Simulation summary

SiH(NMe2)3 adsorbed on bare Ni(111), coverage 1.20 per nm², reacted: split into SiC6H18N3 (on Ni) and H (on Ni), 1 Si-H bond opened; vdW-DF2 (remark: the same calculation in r2SCAN+rVV10 missed its lab check; other products may be lower); reactive chemisorption energy, gas-phase reference (negative = exothermic): -0.98 eV
Cl/Si(100)-(2×1) at one Cl per dimer atom, reaction Cl* + Si2H6 → SiH3* + SiH3Cl, simulation cell cross-section 1.18 nm²; r²SCAN+rVV10 (remark: not checked against measurements); reaction energy from the separated reactants to the separated products: -0.30 eV
pristine Mo(110), reaction Hf(NMe2)4 → C8H23HfN4* + H* (by C-H scission; Hf(NMe2)4 = tetrakis(dimethylamido)hafnium) at a full inhibitor layer of pyridine (bound by pyridine → C5H4N* + ½ H2; 4.6 per nm²), simulation cell cross-section 1.54 nm²; r²SCAN+rVV10; net Bader charge of the reacting C atom at the TS: 0.48 e; net Bader charge of the reacting H atom at the TS: -0.30 e
model 3 of the SiO2/Si(001) interface, O atom (bonded to 2 Si at 1.60 Å with an angle of 163°; 5.5 Å from the defect's centre; 3.6 Å into the amorphous SiO2 from the interface) at interstitial H (charge +1; 4.8 Å into the amorphous SiO2 from the interface) in a stack; r²SCAN ΔSCF on HSE06 geometries (remark: atoms' shifts narrowly missed their lab check; one small model of the interface); O 1s CLS vs. mean BE inside defect-free a-SiO2: 0.54 eV
WF6/hydroxylated wz-ZnO(0001) with a bridging OH coverage of 5.6 nm⁻², molecularly adsorbed at 0.92 per nm²; r²SCAN+rVV10 (remark: not checked against measurements; the slab has an unscreened polarization field; a bond of the surface opens); adsorption energy, negative when adsorption is favourable: -3.14 eV
gaseous CF2BrI, name: bromodifluoroiodomethane; CCSD(T)//ωB97X-D3(BJ); vertical ionization energy: 10.12 eV; IP_ad: 9.97 eV
cleavage of hydrogen from surface-bound CH3CHC, with CH2CHC and H both staying adsorbed, on TaSi2(10-12) terminated by silicon; optB88-vdW//rev-vdW-DF2 (remark: the same calculation in rev-vdW-DF2 missed its lab check); forward barrier E_a,fwd, referenced to the adsorbed reactant: 0.96 eV
free pair of neutral bromine and barium atoms, lowest potential curve found, separated-atom asymptote set to zero; scalar-relativistic PBE0 (remark: not checked against measurements); V(r = 0.7 Å): 953.1 eV; V(r = 0.8 Å): 578.7 eV; V(r = 0.9 Å): 368.0 eV; V(r = 1 Å): 245.1 eV; V(r = 1.1 Å): 168.1 eV; V(r = 1.2 Å): 116.4 eV
hydrogenated amorphous silicon nitride (a-SiN:H, 20 at.% H, Si44N62H26 supercell), one CO molecule, bottleneck of one cell, ring atoms: 6 Si and 6 N, center to nearest atom of unperturbed glass: 0.84 Å, shortest contact: 1.89 Å for C–H; r²SCAN on r²SCAN+rVV10 geometries (remark: not checked against measurements; the glass is a bond-switching model; for the intact gas, which may also react with the glass); permeation barrier (highest point on the lowest-barrier path through the glass, relative to the free gas): 3.75 eV; diffusion barrier (highest point on the lowest-barrier path through the glass, relative to the lowest-energy site): 3.92 eV
the gas-phase dissociative ionization e⁻ + TiEtCl2 → TiCl2 + C2H5⁺ + 2 e⁻; ωB97M-V//ωB97X-D3(BJ) (remark: not checked against measurements); thermochemical reaction threshold ΔE(0 K): 10.30 eV
alpha-quartz SiO2 [P3221], Te on O's site, net spin 1 μB at charge +3 and 2 μB at charge +2; HSE06 (remark: it has rearranged away from the named sites; an unsure charge correction; such values missed their lab check); emission bandwidth at 0 K for electron capture by a center of charge +3: 0.66 eV
zinc-blende GaP [F-43m], C on P's site, charge -1, no free-carrier scattering, 1e20 defects/cm³; HSE06 (partly with r²SCAN force constants) + T-matrix and Boltzmann transport (remark: the same calculation in r2SCAN missed its lab check on dopants that give free carriers; the defect's scattering is probably a little low); lattice thermal conductivity at 300 K with defect scattering from force-constant changes only: 84.1 W/(m·K)
gas-phase dissociative ionization e⁻ + BCl(NEt2) → B(NEt2)⁺ + Cl + 2 e⁻; ωB97M-V//ωB97X-D3(BJ) (remark: not checked against measurements); thermochemical reaction threshold ΔE(0 K): 11.67 eV
initially clean AlN(10-10) with 4.3 adsorbed HF molecules per nm², 0.93 nm^2 surface supercell; HSE06//r²SCAN+rVV10; highest occupied state of the slab's upper half relative to the vacuum level: -8.01 eV; lowest empty level of the top half of the slab, measured from vacuum: -2.97 eV
gas-phase dissociative electron attachment e⁻ + GaMeEt → GaMe + C2H5⁻; PBE0-D3(BJ)//ωB97X-D3(BJ) (remark: not checked against measurements); thermochemical reaction threshold ΔE(0 K): 1.62 eV
dissociative (e,2e) ionization of gas-phase SO(OH)2 to OH⁺ and neutral SO(OH), parent molecule: sulfurous acid; CCSD(T)//ωB97X-D3(BJ) (remark: not checked against measurements); thermochemical reaction threshold ΔE(0 K): 16.06 eV